With transition-state theory with Eckart tunneling on ωB97M-V//ωB97X-D3(BJ), we obtain for the gas-phase protolysis HfI4 + N2H4 → Hf(NH2NH)I3 + HI (remark: this method missed its lab check on rates) a base-10 logarithm of the limiting high-pressure rate constant k∞ in cm³ molecule⁻¹ s⁻¹ at 100 °C of -13.0, a base-10 logarithm of the limiting high-pressure rate constant k∞ in cm³ molecule⁻¹ s⁻¹ at 200 °C of -13.1, a base-10 logarithm of the limiting high-pressure rate constant k∞ in cm³ molecule⁻¹ s⁻¹ at 300 °C of -13.2 and a base-10 logarithm of the limiting high-pressure rate constant k∞ in cm³ molecule⁻¹ s⁻¹ at 400 °C of -13.2.
With transition-state theory with Eckart tunneling on PW6B95-D3(BJ)//ωB97X-D3(BJ), we obtain for the gas-phase addition WO2Cl2 + NH3 → WO(NH2)(OH)Cl2 (remark: not checked against measurements; may be far slower at low pressure) a base-10 logarithm of the limiting high-pressure rate constant k∞ in cm³ molecule⁻¹ s⁻¹ at 100 °C of -23.5, a base-10 logarithm of the limiting high-pressure rate constant k∞ in cm³ molecule⁻¹ s⁻¹ at 200 °C of -21.5, a base-10 logarithm of the limiting high-pressure rate constant k∞ in cm³ molecule⁻¹ s⁻¹ at 300 °C of -20.1 and a base-10 logarithm of the limiting high-pressure rate constant k∞ in cm³ molecule⁻¹ s⁻¹ at 400 °C of -19.1.